Calculated properties

Calculations on an N atom (bonded to 2 C and Hf, and to Si of the surface; one of 2 alike) of intact adsorbed Hf(NMe2)4 on β-Si<sub>3</sub>N<sub>4</sub> (10-10) surface without adsorbates (coverage 0.76 per nm²) with PBEsol ΔSCF on r2SCAN+rVV10 geometries (remark: not checked against measurements; at best metastable, as a reacted form is lower; a bond of the surface opens) yield a N 1s XPS chemical shift vs. N bonded to 2 C and one Hf in gaseous tetrakis(dimethylamido)hafnium of 2.98 eV. Calculations on the gas-phase ligand exchange TaBr5 + SiH(CH3)3 → TaHBr4 + SiBr(CH3)3 with CCSD(T)//ωB97X-D3(BJ) (remark: not checked against measurements) yield a 298 K reaction enthalpy of 4.6 kJ mol⁻¹.